[DFT-PBE] orthorhombic Ru2Rh (Cmcm, #63), -3% biaxial strain in the (100) plane: calculated band gap = 0.00 eV
[r²SCAN+rVV10] AlB2-type VB2 (P6/mmm, #191): calculated band gap = 0.00 eV [observed: band gap 0 eV (a metal, no gap)]